Calculated properties

| Crystal | Space group | System | Functional | Remark | Result |
|---|---|---|---|---|---|
| cubic CsRbCdNiF₆ | F-43m | - | AM05 | not the ground state; doubtful: it includes the strain energy of another functional's geometry | enthalpy of mixing ΔH_mix from the Fm-3m end members Rb₂CdNiF₆ and Cs₂CdNiF₆ 2.072 meV per atom |
| monoclinic Rb₂ZnAsH | P2₁/m | Ga_Zn, 1 in 6 | MS-PBEl | - | M_tot per cell 0.999 μB; largest atomic spin magnetic moment 0.190 μB |
| monoclinic Sn₃GeSi₆ | Cm | - | N12 | - | calculated ε(lowest unoccupied) − ε(highest occupied) 0.192 eV |
| tetragonal Y₃Si₂ | P4/mbm | - | DFT-LDA | - | elastic constant C33 117.8 GPa; elastic constant C44 69.63 GPa; Poisson's ratio (Hill) 0.248 |